Computed values

substitutional F on the O site in amorphous In-Zn-O (In:Zn = 1:2) (E<sub>F</sub> − E<sub>CBM</sub> = 0, vs. ½F<sub>2</sub> and ½O<sub>2</sub>) was studied in HSE06 (relaxed in HSE06) (remark: a learned potential made the glass; not checked against measurements; some sites trap no further electrons), where its standard deviation over sites of the formation energy (charge +1) equals 0.33 eV.

Within r²SCAN, a-In-Ga-Mg-O (In:Ga:Mg = 1:1:1) containing an H_i defect (Fermi energy at E<sub>C</sub>, chemical potential set by ½H<sub>2</sub>) (remark: a learned potential made the glass; not checked against measurements) is found to have a standard deviation over sites of the formation energy (charge +1) of 0.27 eV and a standard deviation over sites of the formation energy (charge -1, counting only the hydride at -1) of 0.24 eV.

F_O in amorphous In-Ga-Zn-O (In:Ga:Zn = 3:1:2) (E<sub>F</sub> − E<sub>CBM</sub> = 0, vs. ½F<sub>2</sub> and ½O<sub>2</sub>) was studied in HISS (remark: a learned potential made the glass; not checked against measurements; some sites trap no further electrons), where its standard deviation over sites of the formation energy (charge +1) equals 0.34 eV.

Within HISS, N on O's site in amorphous In-Ga oxide (In:Ga = 1:5) (Fermi level at the conduction band minimum, against ½N2 and ½O2) (remark: a learned potential made the glass; not checked against measurements, and a related check on crystals missed; a single hole may be bound too weakly) is found to have a standard deviation over sites of the formation energy (charge 0) of 0.22 eV.

Within r²SCAN, O vacancy in amorphous In–Sn–Zn–O with a cation ratio In:Sn:Zn of 4:1:1 (Fermi energy at E<sub>C</sub>, chemical potential set by ½O<sub>2</sub>) (remark: a learned potential made the glass; not checked against measurements; some of its traps are shallow in r2SCAN, and may ionise in a larger cell; at some sites another trap is over 1 eV lower) is found to have a standard deviation over sites of the formation energy (charge 0) of 0.54 eV.

Within DD-PBE0, hydrogen interstitial defect in a-In-W-O, In/W = 14/1 (Fermi energy at E<sub>C</sub>, chemical potential set by ½H<sub>2</sub>) (remark: a learned potential made the glass; not checked against measurements; single trapped electrons weren't searched, and may be lower in hybrids) is found to have a standard deviation over sites of the formation energy (charge +1) of 0.25 eV and a standard deviation over sites of the formation energy (charge -1, counting only the hydride at -1) of 0.23 eV.

Within r²SCAN, an O vacancy holding one H in amorphous In-La oxide (In:La = 5:1) (E<sub>F</sub> − E<sub>CBM</sub> = 0, vs. ½O<sub>2</sub> and ½H<sub>2</sub>) (remark: a learned potential made the glass; not checked against measurements; some of its traps are shallow in r2SCAN, and may ionise in a larger cell) is found to have a standard deviation over sites of the formation energy (charge -1) of 0.60 eV.

Within r²SCAN, a-In-Sn-Zn-O (In:Sn:Zn = 3:1:2) containing an H_i defect (Fermi energy at E<sub>C</sub>, chemical potential set by ½H<sub>2</sub>) (remark: a learned potential made the glass; not checked against measurements; some of its traps are shallow in r2SCAN, and may ionise in a larger cell) is found to have a standard deviation over sites of the formation energy (charge -1) of 0.22 eV.

Within HSE06 (relaxed in HSE06), F on O's site in amorphous In-Zn oxide (In:Zn = 2:1) (Fermi level at the conduction band minimum, against ½F2 and ½O2) (remark: a learned potential made the glass; not checked against measurements; some sites trap no further electrons) is found to have a standard deviation over sites of the formation energy (charge +1) of 0.25 eV.

Within DD-PBE0, an O vacancy holding one H in amorphous In-Sc oxide (In:Sc = 5:1) (E<sub>F</sub> − E<sub>CBM</sub> = 0, vs. ½O<sub>2</sub> and ½H<sub>2</sub>) (remark: a learned potential made the glass; not checked against measurements; some of its traps are shallow in r2SCAN, and may ionise in a larger cell; at some sites another trap is over 1 eV lower) is found to have a standard deviation over sites of the formation energy (charge -1) of 0.56 eV.

Within r²SCAN, fluorine interstitial defect in a-Ga-Zn-O, Ga/Zn = 2/1 (Fermi energy at E<sub>C</sub>, chemical potential set by ½F<sub>2</sub>) (remark: a learned potential made the glass; not checked against measurements) is found to have a standard deviation over sites of the formation energy (charge -1) of 0.29 eV.

Within DD-PBE0, O vacancy in amorphous In–W–Zn–O with a cation ratio In:W:Zn of 3:1:2 (Fermi energy at E<sub>C</sub>, chemical potential set by ½O<sub>2</sub>) (remark: a learned potential made the glass; not checked against measurements; single trapped electrons weren't searched, and may be lower in hybrids) is found to have a standard deviation over sites of the formation energy (charge +2) of 0.50 eV.